Simulation summary

When a neutral N vacancy (Vac_N) (next to 1 Hf, 1 Ti and 4 V) in tetragonal HfTi2VN4 (space group No. 99) (32-atom cell, from the pure elements) is calculated with PBEsol (remark: doubtful: the cells may be in different spin or electronic states, so their differences needn't come from the stated change), the formation energy is 1.80 eV.
We ran r2SCAN+rVV10 on a neutral O vacancy (VO) (next to 2 Ir) in pyrochlore Lu2Ir2O7 (44-atom cell, from the pure elements) and found that its formation energy is 3.72 eV.
When a neutral Li interstitial (Li_i) in monoclinic TeAsI (space group No. 12) (36-atom cell, from the pure elements) is calculated with r2SCAN+D3(BJ) (remark: doubtful), the formation energy is -1.34 eV.
When a neutral H interstitial (H_i) in triclinic MgCdZn4Te6 (space group No. 1) (36-atom cell, from the pure elements) is calculated with r2SCAN, the formation energy is 2.18 eV.
When a neutral Sb vacancy (VSb) (site 2 of 4) in triclinic InGa6Sb7 (space group No. 1) (28-atom cell, from the pure elements) is calculated with PBEsol (remark: doubtful), the formation energy is 2.75 eV.
We ran N12 on a neutral Ir vacancy (VIr) in tetragonal TaIr2Cu (space group No. 139) (32-atom cell, from the pure elements) (remark: doubtful: it includes the strain energy of another functional's geometry) and found that its formation energy is 2.97 eV.
When a neutral O vacancy (VO) in tetragonal LiBaOH (space group No. 129) (32-atom cell, from the pure elements) is calculated with LDA (remark: doubtful: it includes the strain energy of another functional's geometry), the formation energy is 6.62 eV.
When a neutral Cd vacancy (VCd) (site 2 of 3) in triclinic Cd3Hg3S5Se (space group No. 1) (36-atom cell, from the pure elements) is calculated with HSE06 (remark: doubtful: it includes the strain energy of another functional's geometry), the formation energy is 4.43 eV.
We ran PBEsol on a neutral S vacancy (site 1 of 3) in CdZnSSe (space group Pmm2) (24-atom cell, from the pure elements) and found that its formation energy is 2.86 eV.
We ran r2SCAN on a neutral Zn-on-Ni antisite (4-fold site) in Y2Ni3ZnGa4 (space group P-4m2) (30-atom cell, from the pure elements) and found that its formation energy is -0.11 eV.
When a neutral Y vacancy in Y2Pt2Bi (space group P4/mbm) (30-atom cell, from the pure elements) is calculated with PBEsol, the formation energy is 4.08 eV.
When a neutral P vacancy (VP) (site 1 of 4) in monoclinic InGa3P3As (space group No. 8) (32-atom cell, from the pure elements) is calculated with LDA (remark: doubtful: it includes the strain energy of another functional's geometry), the formation energy is 3.71 eV.
When a neutral O vacancy (VO) in cubic K2LaO6I (space group No. 225) (40-atom cell, from the pure elements) is calculated with N12, the formation energy is 2.23 eV.
We ran r2SCAN on a neutral Sr vacancy (VSr) (site 1 of 2) in trigonal Sr3TaGa2O9 (space group No. 164) (30-atom cell, from the pure elements) and found that its formation energy is 10.05 eV.
We ran SevenNet-0 (machine-learned potential) on a neutral O vacancy in Ti8C4NO3 (space group R-3m) (32-atom cell, from the pure elements) and found that its formation energy is 4.46 eV.
When a neutral Te-on-Zn antisite (site 3 of 3) in CdZn3S2Te2 (space group Pm) (32-atom cell, from the pure elements) is calculated with PBEsol, the formation energy is 2.76 eV.
We ran r2SCAN on a neutral Mo vacancy (site 2 of 2) in MoRuRhCo (space group Pm) (32-atom cell, from the pure elements) (remark: doubtful: the cells may be in different spin or electronic states, so their differences needn't come from the stated change) and found that its formation energy is 1.93 eV.
We ran r2SCAN on a neutral Sn vacancy in Ca2La3Sn3 (space group P63/mcm) (32-atom cell, from the pure elements) and found that its formation energy is 3.06 eV.
When a neutral Ti vacancy (VTi) (site 2 of 3) in orthorhombic Ti4Ni2P3 (space group No. 38) (36-atom cell, from the pure elements) is calculated with r2SCAN+rVV10, the formation energy is 2.17 eV.
We ran PBEsol on a neutral native Al interstitial (Al_i) in tetragonal In2AlAsSb2 (space group No. 119) (30-atom cell, from the pure elements) and found that its formation energy is 1.79 eV.
When a neutral C vacancy (VC) (next to 1 Ge and 3 Sn) in trigonal SnGe3C2 (space group No. 156) (24-atom cell, from the pure elements) is calculated with PET-OMAD-S (machine-learned potential), the formation energy is -0.58 eV.
When a neutral Sc vacancy (VSc) (10-fold site) in triclinic Sc3Si5 (space group No. 1) (32-atom cell, Si-rich) is calculated with MACE-MPA-0 (machine-learned potential), the formation energy is 1.56 eV.
We ran r2SCAN+rVV10 on a neutral Au vacancy in Ba2AuInO4 (space group P4/mmm) (32-atom cell, from the pure elements) and found that its formation energy is 2.16 eV.
When a neutral Si vacancy (VSi) in orthorhombic Ge3Si (space group No. 59) (32-atom cell, Si-rich) is calculated with HSE06 (remark: doubtful: it includes the strain energy of another functional's geometry), the formation energy is 3.37 eV.